DFT results

With r2SCAN+rVV10, we obtain for La4CSb2 in No. 139 a centroid of the occupied Sb 5s PDOS (E_F = 0) of -9.41 eV, a 5p orbital population per Sb atom (occupied states) of 3.8 and a centroid of the occupied Sb 5p PDOS (E_F = 0) of -2.65 eV.
Calculations on C24H40N2O4 in No. 2 with r2SCAN+rVV10 yield an E_form of -0.3 eV atom⁻¹.
Calculations on Ca3CrN4 in No. 62 with r2SCAN+SOC yield a VB spin splitting of 0.00 meV, a VB spin-splitting coefficient α of 0.00 eV Å, a conduction band spin-splitting energy of 0.00 meV and a CB spin-splitting coefficient α of 0.00 eV Å.
With r2SCAN+SOC, we obtain for CsNaTiBr6 in No. 149 a r2SCAN gap with SOC of 1.96 eV.
Calculations on La3RhPt2In3 in No. 189 with r2SCAN yield an unscreened intraband plasma energy of 3.50 eV, a minimum Drude plasma frequency over polarization directions of 3.28 eV, a lowest plasmon frequency of 12.63 eV, a LSPR quality factor −ε′/ε″ (λ = 633 nm) of 0.07, an absorptance averaged over the solar spectrum in the opaque limit of 45 % and a luminous transmittance of a 10 nm thick film of 32 %.
Calculations on YRuF6 in No. 12 with r2SCAN yield a maximum integrated spin magnetization within an atomic sphere of 0.64 μB.
With r2SCAN+rVV10, we obtain for Sb3TeAt7 in No. 156 an E_above_hull of 5 meV/atom, a ρ_calc of 7.11 g/cm^3 and a formation energy per atom including spin-orbit coupling of -0.153 eV atom⁻¹.
With r2SCAN, we obtain for Y5Ru4Si14 in No. 14 an average Bader charge of Y of 1.71 e, an average Bader charge of Ru of -1.20 e and an average Bader charge of Si of -0.27 e.
Calculations on Ca3Ag3Sb2P in No. 189 with r2SCAN yield a computed bandgap energy of 0.0 eV.
Calculations on CoPO4 in No. 33 with r2SCAN+U yield a bulk modulus K of 15 GPa.
With r2SCAN, we obtain for Cs2HfW3O12 in No. 5 a computed minimum direct band gap with spin-orbit coupling of 3.36 eV.
With r2SCAN, we obtain for Pr3Sn in No. 221 a plasma energy of 4.21 eV, an rms band velocity at the Fermi level of 4.17 ×10⁵ m/s and a resistivity–mean free path product (ρλ) of 12.2 ×10⁻¹⁶ Ω m².
With r2SCAN shifted to the HSE06 gap, we obtain for CsPbInF6 in No. 74 a real part of the refractive index for E ∥ a at 589 nm of 1.58, a refractive index n along [010] at λ = 589 nm of 1.60 and an index of refraction along c at a wavelength of 589 nm of 1.58.
Calculations on LaCo2 in No. 191 with r2SCAN yield an average Bader charge of La of 1.40 e and an average Bader charge of Co of -0.70 e.
Calculations on CaTcCl6 in No. 12 with r2SCAN+rVV10 yield an average atomic basin volume of calcium from Bader analysis of 14.0 Å³, an average atomic basin volume of technetium from Bader analysis of 12.3 Å³ and an average atomic basin volume of chlorine from Bader analysis of 31.8 Å³.
With r2SCAN, we obtain for Ti6IrZn in No. 200 an atomic volume of 16 Å³/atom.